We ran rMS-RPBEl on Cu_Ti in Ti₂Rh [I4/mmm] (1 in every 18 substituted) and found that its DOS near E_F (about ±0.4 eV) is 0.764 states/eV per atom. We ran GGA-PBEsol on O substituting for N (site 4 of 4) in InGa3Al2N6 [Pmm2] (16.7% O) and found that its calculated maximum gap around the Fermi energy is 0.595 eV and its calculated HOMO-LUMO energy gap ΔE_HL is 0.000 eV. When the (100) surface of In4S3Se3 [C2] (9.8 Å film) is calculated with TM, the conduction band minimum below the vacuum level is 4.79 eV. We ran GGA-PBEsol on Mn substituting for Cu in BaCu2O2 [I41/amd] (1 in 12) and found that its total spin magnetic moment of the cell is 4 μB and its highest spin moment of any atom is 3.230 μB. We ran r²SCAN on a (110) slab of Sc₂ZnGa (thickness ~9 Å, Al replacing the outermost Ga atoms) and found that its WF is 3.75 eV. When FeCN₂ [P6₃/mmc] is calculated with HSE (remark: not the ground state), the magnetic moment is 1.00 μB/atom. When Ta_Zr (3-fold site) in Zr₃AlC₂ MAX phase (1 in every 24 substituted) is calculated with AM05 (remark: doubtful: it includes the strain energy of another functional's geometry), the substitutional energy is 0.12 eV. We ran r2SCAN+SOC on Sn_Si (next to 6 Ni and 2 Si) in PtNi₃Si₄ [P2₁/m] (1 in every 16 substituted) (remark: doubtful: it includes the strain energy of another functional's geometry) and found that its substitutional energy is 1.01 eV. We ran LDA+SOC on W [Pm-3n] and found that its DOS near E_F (about ±0.4 eV) is 0.453 states/eV per atom. When the (112̄0) facet of delafossite ScCuO₂ [R3̄m] (6.4 Å thick film) is calculated with GGA-PBEsol, the conduction band minimum below the vacuum level is 2.05 eV. When TiMo₂ [P3̄m1] is calculated with HSE, the DOS near E_F (about ±0.2 eV) is 0.786 states/eV per atom and the mean Fermi speed is 4.879 10⁵ m/s. We ran PET-OMat-S (machine-learned potential) on Sb₂AsTeS [C2/m] (remark: doubtful: it includes the strain energy of another functional's geometry) and found that its formation energy per atom is -0.09 eV/atom. When Ga_In (site 1 of 2) in BaIn₂O₄ [P2₁/m] (1 in every 8 substituted) is calculated with GGA-PBEsol, the substitutional energy is -0.27 eV. When La2Pt6PdB [R-3m] is calculated with r2SCAN-L, the DOS near E_F (about ±0.4 eV) is 0.537 states/eV per atom. We ran r²SCAN on Rh_V in ilmenite-type CuVO₃ [R3̄] (1 in every 8 substituted) and found that its calculated maximum gap around the Fermi energy is 0.615 eV and its calculated HOMO-LUMO energy gap ΔE_HL is 0.000 eV. When Sc2Ti6As3P [Amm2] is calculated with GGA-PBEsol, the DOS near E_F (about ±0.4 eV) is 0.777 states/eV per atom and the energy of mixing ΔE_mix (reference states: ScTi₃As₂ and ScTi₃P₂, both in space group I4mm) is 6.558 meV atom⁻¹. When Ga_Co in RhCoAl₂ [Fm3̄m] (1 in every 8 substituted) is calculated with r2SCAN+rVV10, the substitutional energy is 2.10 eV. We ran r²SCAN on ordered W₂.₅Mo₀.₅Ni [P4̄m2] and found that its formation energy per atom is 0.15 eV/atom. We ran PET-OMat-S (machine-learned potential) on Nb₂TaVGe₄Sb₄ [I4mm] and found that its cell volume per atom is 19.1 Å³ per atom. We ran r²SCAN on P substituting for N in Fe7InN2 [Fm-3m] (1 in 8) and found that its lattice parameter along the a axis is 7.776 Å, its average bond length at the dopant site (6 nearest neighbors) is 2.225 Å and its lattice volume change on a per-atom basis is 3.315 %. When the (11-20) surface of Sc4SnBiN2 [P-6m2] (8.3 Å film) is calculated with HSE, the calculated electronic band gap is 0.00 eV. We ran HSEsol on neutral V_Mo in WMo₂Al [P4₂/mmc] (32-atom simulation cell) and found that its DOS near E_F (about ±0.4 eV) is 0.396 states/eV per atom. When VSn₄S₃Se₇ [P3m1] is calculated with r2SCAN+D3(BJ), the DOS near E_F (about ±0.4 eV) is 0.215 states/eV per atom, the spin polarisation of the electronic states near the Fermi level is 65.03 % and the highest spin moment of any atom is 1.675 μB. We ran r²SCAN on YLuTa₂O₈ [I4̄] and found that its directionally averaged hole effective mass (harmonic mean) is 2.042 mₑ and its optical transition energy (median) is 9.263 eV.